Simulation summary

At the PBEsol level, triclinic Cu₂Ga₂SSe₃ (P1, No. 1) shows a volume of 20.6 Å³/atom.

According to r2SCAN, tetragonal MnFe₂Cd (P4/mmm, No. 123) has an elastic constant C12 of 86.79 GPa, an elastic constant C13 of 77.14 GPa, an elastic constant C33 of 139.9 GPa, an elastic constant C44 of 59.29 GPa, a largest spin moment on one atom of 3.785 μB and an orbital moment of the most magnetic element of -0.004 μB.

At the PBEsol level, rhombohedral ZrTiNi₂Si₂ (R3m, No. 160) shows an elastic constant C33 of 285.1 GPa, an elastic constant C44 of 91.02 GPa, a Poisson's ratio (Hill average) of 0.262, a longitudinal speed of sound in a polycrystal of 7.061 km/s, a transverse speed of sound in a polycrystal of 4.012 km/s and an elastic Debye temperature of 538.8 K.

At the PBEsol level, hexagonal CrTi₃C₂N₂ (P6̄m2, No. 187) shows a volume of 9.6 Å³/atom.

At the MACE-MPA-0 (machine-learned potential) level, monoclinic Ba₂AgB₂Se₆ (C2/m, No. 12) shows a formation energy of -0.83 eV/atom.

According to rVV10, CO2 (P42/mnm) (at 1 GPa) (remark: doubtful: two programs disagree under rVV10) has a hole mass (harmonic mean over directions) of 2.618 m_e.

At the WC level, triclinic Ca₂MnN₃ (P1̄, No. 2) (remark: doubtful: it includes the strain energy of another functional's geometry) shows a formation energy of -1.21 eV/atom.

At the HSE06 level, tetragonal NaLiRaSnSe₄ (I4̄, No. 82) shows a calculated band gap of 2.95 eV.